Calculated properties

## CuZn2ScS4 (I-42m)
PET-MAD-S 1.6 (machine-learned potential) results
remark: without LO-TO splitting
ω_max(Γ): 363 cm-1

## TaHf2Si3C6 (P3m1), on the lattice of TaTi2Si3C6
GGA-PBE results
remark: doubtful: the average over energy may be far from the value at the Fermi level itself, and can even change the other way
density of electronic states g(E) within roughly 0.4 eV on either side of the Fermi level: 0.174 states/eV per atom